{"formula": "BeCd3Se4(100) slab", "sg": "P-43m, #215", "case": "terminated by half a plane of Cd over 2 Se, from the bulk band edges", "xc": "r2SCAN+rVV10", "electron affinity (EA) [eV]": 4.0}
{"formula": "Sc6GeS4(130) slab", "sg": "Cmcm, #63", "case": "terminated by half a plane of ScGe over Sc", "xc": "r²SCAN", "outward displacement of the outermost Ge atoms relative to the slab centre [Å]": 0.01, "outward displacement of the outermost Sc atoms relative to the slab centre [Å]": -0.31}
{"formula": "V5Ba5O14", "sg": "C2/m, #12", "xc": "r2SCAN+U", "shortest V–O bond length [Å]": 1.69, "shortest Ba–O bond length [Å]": 2.62}
{"formula": "Cu2MgSnS4", "sg": "I-42m", "case": "Cu vacancy", "xc": "r2SCAN with HSE06 band edges", "trap level Et − Ev (0/−1) [eV]": 0.11, "trap depth Ec − Et (0/−1) [eV]": 1.37}
{"formula": "BeCdSi2As4", "sg": "I-4", "xc": "r²SCAN", "shortest Be–As bond length [Å]": 2.31, "shortest Si–As bond length [Å]": 2.36, "shortest Cd–As bond length [Å]": 2.58}
{"formula": "Sn2La4O(001) slab", "sg": "I4/mmm, #139", "case": "terminated by La over Sn", "xc": "r²SCAN", "tensile surface stress τ averaged over in-plane directions [N/m]": 1.6}
{"formula": "BiNiTeO6", "sg": "P-31c", "case": "(0001) surface, ending in half a plane of Bi over 3 O, from the bulk band edges", "xc": "HSE06", "ionization potential [eV]": 5.7}
{"formula": "ZrS2.25Te0.75", "sg": "P21/m, #11", "case": "random alloy", "xc": "r2SCAN+rVV10", "formation energy [eV atom⁻¹]": -1.2}
{"formula": "AsS2", "sg": "P21, #4", "case": "H_{i} defect, at the chemical potential limit most favorable to the defect", "xc": "r2SCAN+rVV10 with HSE06 band edges", "remark": "further charges may be stable", "defect formation energy at mid-gap [eV]": 1.19}
{"formula": "ordered In0.25Ga1.75O3(01-1) slab", "sg": "P-1, #2", "case": "terminated by 4 Ga over O, from the bulk band edges", "xc": "HSE06", "electron affinity (EA) [eV]": 5.2}
{"formula": "ZnSnSb0.208As1.792", "sg": "I-42d", "case": "random alloy", "xc": "HSE06", "calculated electronic band gap Eg with SOC included [eV]": 0.56, "calculated band gap bowing parameter [eV]": 0.76}
{"formula": "MgGeN2", "sg": "Cm, #8", "case": "Sb_{Ge} defect, Wyckoff 2a, (x, y, z) = (0.5, 0, 0.51), μi fixed by the compound's decomposition products", "xc": "r2SCAN with HSE06 band edges", "remark": "further charges may be stable", "formation energy (charge +1, Fermi level at VBM) [eV]": 0.55, "formation energy (charge -1, Fermi level at VBM) [eV]": 5.57}
{"formula": "Ga2BaSb2(100) slab", "sg": "Pnma, #62", "case": "terminated by GaSb over Sb, from the bulk band edges", "xc": "r2SCAN+rVV10", "electron affinity (EA) [eV]": 4.4}
{"formula": "GaMgTm(11-21) slab", "sg": "P-62m, #189", "case": "terminated by MgGa over Tm", "xc": "r²SCAN", "work function φ [eV]": 3.8}
{"formula": "Al3ZnSc3Ge2(11-20) slab", "sg": "P-62m, #189", "case": "terminated by 2 Al over ZnGe2 and, on the other side, terminated by Al over 2 Sc", "xc": "r²SCAN", "average surface energy [J/m^2]": 1.28, "directionally averaged mean tensile surface stress f [N/m]": 1.1}
{"formula": "NiCeAs", "sg": "P-6m2, #187", "xc": "r²SCAN", "volume [Å^3/atom]": 19}
{"formula": "Bi3TeO9B", "sg": "P63, #173", "case": "Va_{O} defect, Wyckoff position 6c at (0.21, 0.75, 0.34)", "xc": "HSE06", "remark": "further charges may be stable", "trap level Et − Ev (+2/0) [eV]": 1.68, "trap depth Ec − Et (+2/0) [eV]": 2.35}
{"formula": "MgZnS2", "sg": "Pmc21", "case": "interstitial S", "xc": "r2SCAN with HSE06 band edges", "E_ZPL (hole capture, initial charge -2) [eV]": 2.85, "structural relaxation energy after a defect of charge -2 captures a hole [eV]": 1.11, "luminescence band maximum for radiative capture of a hole by the defect with charge -2 [eV]": 1.74, "emission FWHM at room temperature for hole capture in charge state -2 [eV]": 0.57}
{"formula": "GaTlI4(100) slab", "sg": "P21/c, #14", "case": "terminated by 2 I over Tl, from the bulk band edges", "xc": "HSE06", "ionization potential [eV]": 6.8}
{"formula": "AlPd3Ti(001) slab", "sg": "Cmcm, #63", "case": "terminated by AlPd3Ti over AlPd3Ti", "xc": "r²SCAN", "E_surf [J/m^2]": 1.6}
{"formula": "La6P3SeS2(001) slab", "sg": "C2/m, #12", "case": "terminated by half a plane of P over La and S", "xc": "r2SCAN+rVV10", "tensile surface stress τ averaged over in-plane directions [N/m]": 0.4}
{"formula": "La3CuN3", "sg": "P4/mmm", "case": "(110) surface, ending in La3CuN3 over La3CuN3", "xc": "r²SCAN", "work function φ [eV]": 1.8}
{"formula": "GaCuSr2O3S(001) slab", "sg": "P4/nmm, #129", "case": "terminated by O over Sr, from the bulk band edges", "xc": "HSE06", "electron affinity (EA) [eV]": 1.3}
{"formula": "brannerite-type V2ZnO6", "sg": "C2/m, #12", "case": "Va_{V} defect", "xc": "HSE06", "remark": "further charges may be stable", "E_ZPL (electron capture, initial charge 0) [eV]": 2.37, "relaxation energy for electron capture in charge state 0 [eV]": 2.04}